Computed values

Within binary-encounter-Bethe (BEB) theory on Hartree-Fock orbitals with an ωB97M-V threshold, gaseous SiCl3(NSi2H6) (name: trichloro(disilylamino)silane) (remark: not checked against measurements) is found to have a peak electron-impact total ionization cross section (TICS) of 20.5 Å² and an electron energy at the ionization cross section maximum of 70 eV.

Within ωB97M-V/SMD//B3LYP-D4, the oxidative attack of HO₂⁻ on the Si–Si bond of the Si(OH)F₂–SiH₃ cluster model of Si in water (reactants plus 3 explicit H2O, etchant conc. 1 M, multistep oxidative route) (remark: this method missed its lab check) is found to have a Gibbs free energy of the reactant complex relative to the separated reactants at 25 °C of -28.1 kJ/mol, a G(TS1) − ΣG(isolated reactants) at 25 °C (Si–O bond formation and 2 H transfers) of 6.8 kJ/mol, a Gibbs energy of the addition intermediate at 25 °C measured from the isolated reactants of -39.8 kJ/mol, a TS2 free energy relative to the sum of the isolated reactants (Si-O forms as Si-Si and O-O break with H transfer, T = 25 °C) of -9.0 kJ/mol and a ΔG of the product complex vs. separated reactants (25 °C) of -591.2 kJ/mol.

Within DLPNO-CCSD(T)/CBS//B3LYP-D4 plus ωB97M-V/SMD solvation with no outer waters, the anation of [InCl₂(H₂O)₄]⁺ by Cl⁻ to yield [InCl₃(H₂O)₃] and H₂O in aqueous medium (remark: the same calculation in ωB97M-V/SMD missed its lab check; the method's mean absolute error on like measurements is 9.5 log units) is found to have a lg K for complex formation at 25 °C of 10.3.

the aqueous cleavage of the Si-O bond of Si(OH)3-OSi(OH)3 (a cluster model of SiO2) by HO2⁻ (keeping its O-O bond) (3 further explicit waters, etchant at 1 mol/L, associative path) was studied in PBE0-D3(BJ)/SMD//B3LYP-D4 (remark: this method missed its lab check; the change with temperature is unreliable), where its lg(k/s⁻¹) per bond from Eyring theory at 80 °C and c(etchant) = 1 mol/L equals 3.2.

Within DFT (r2SCAN), a Si dangling bond (backed by two O and one Si) with added F near the interface of SiO2 on Si(111) (1.4 Å into the a-SiO₂ from interface 1) (remark: one site in one model; shallow levels aren't counted; a lower structure may be missing) is found to have a most stable charge state over the full Si bandgap of 0.00 e.

Ca-substituted wurtzite Al₀.₇₅Sc₀.₂₅N, 18.8% on cation sites, with 6.25% of N sites vacant to compensate (cell and ions relaxed to zero stress, single Al₂₇Sc₁₂Ca₉N₄₅ SQS cell) was studied in r²SCAN+rVV10, where its Bader charge of Al (average) equals 2.48 e, its Bader charge of Ca (average) equals 1.43 e, its Bader charge of Sc (average) equals 1.88 e and its Bader charge of N (average) equals -2.27 e.

The reaction MoO2Cl2 → MoOCl2* + O* at a full inhibitor layer of butylamine (bound by BuNH2 → C4H10N* + ½ H2; 5.9 per nm²), less one molecule per cell, on bare Mo(110) surface (1.54 nm² supercell, gas pressure 10 Pa) was studied in transition-state theory on r²SCAN+rVV10 (remark: not checked against measurements; from a constrained structure, not a true saddle; other bonds change too; the adsorbed precursor is ionized, so this holds only at about one per cell; the top may be a constrained point on the way into the layer; with estimated vibrations), where its log10 of the net rate per site in s⁻¹ at 250 °C, ignoring competing reactions equals 4.2, its log10 of the net rate per site in s⁻¹ at 400 °C, ignoring competing reactions equals 4.0 and its log10 of the net rate per site in s⁻¹ at 550 °C, ignoring competing reactions equals 3.6.

Within r²SCAN ΔSCF, an O atom (neighbours Zn at 2.00 Å (which has 4 O), In at 2.02 Å (5 O), In at 2.11 Å (6 O); 2.62 Å from the defect) at an O vacancy holding two H (charge 0; as two H on metals; the missing O was bonded to 2 In and 1 Ga; nearest metals Ga at 1.9 Å, In at 2.0 Å, In at 2.5 Å, Zn at 3.1 Å and Ga at 3.4 Å) in amorphous InGaZnO4 (cooled at 3 K/ps) (remark: not checked against measurements; a learned potential made the glass) is found to have an O 1s binding energy relative to the average for oxygen in the defect-free film of -0.68 eV.

the hcp Ru(0001) / 3.5 Cl atoms per nm² / hcp Ru(0001) junction (listed from the bottom up, close-packed rows parallel) was studied in DFT (r2SCAN) (remark: this method missed its lab check; an idealized interface; the parted faces rebuild; it has moments that may be an artifact; a lower structure may exist), where its separation energy per unit area at the weakest plane equals 3.23 J/m².

an isolated N⁰–I⁰ atom pair (projectile: N, target: I at rest, energy: lab frame, scattering: classical, potential: repulsive part, state: lowest found) was studied in scalar-relativistic r²SCAN (remark: not checked against measurements), where its stopping cross section due to elastic nuclear collisions at 111 eV equals 62.8 eV Å², its stopping cross section due to elastic nuclear collisions at 333 eV equals 109 eV Å², its stopping cross section due to elastic nuclear collisions at 1110 eV equals 172 eV Å² and its stopping cross section due to elastic nuclear collisions at 3331 eV equals 229 eV Å².

The reaction [C4H9O3P]H* + HfCl4 → [C4H9O3P]HfCl3* + HCl at a full inhibitor layer of butylphosphonic acid (bound by BuPO3H2 + H* → PC4H10O3* + H2; 5.1 per nm²) on Si(100)-2×1:H, with a single H on every dimer atom (1.18 nm² supercell, gas pressure 10 Pa) was studied in transition-state theory on ωB97M-V//r²SCAN+rVV10 (remark: not checked against measurements; from a constrained structure, not a true saddle; the products lie above the transition state; with estimated vibrations), where its Arrhenius activation energy referenced to the adsorbed state at 250 °C equals 1.61 eV, its log10 of the rate constant from the adsorbed state in s⁻¹ at 250 °C equals -3.2 and its log10 of the fraction of impinging molecules that react at 250 °C equals -16.9.

Al on Si's site next to As on Si's site in alpha-quartz SiO2 (P3221) (charge +1, spin 1/2, about C1 symmetry, nucleus: Si with 4 O at 1.59 to 1.68 Å, 1.68 Å from the atom with the most spin) was studied in PBEsol on HSE06 geometries (remark: HSE06, which gave the structure, may spread the hole too far; the isotropic part lacks core polarization), where its ²⁹Si isotropic hf coupling (Axx + Ayy + Azz)/3 equals 18.5 MHz and its ²⁹Si anisotropic HFCC A_aniso (A∥ = A_iso + 2A_aniso) equals -0.45 MHz.